At the r2SCAN+rVV10 level, a Ge atom (in F3Ge; bonded to 3 F, and to O of the surface) of reacted GeF4 (split into F3GeHO (with OH from the slab, with no bond to the surface) and F (on Si)) on (101) face of alpha-cristobalite SiO<sub>2</sub> carrying 4.9 hydroxyls per square nanometre as single silanols (coverage 0.61 per nm²) (remark: other products may be lower) shows a germanium–fluorine bond length of 1.70 Å, a d(Ge–O_surf) of 1.73 Å and a perpendicular height above the outermost heavy atom of the adsorbate-free substrate of 2.4 Å.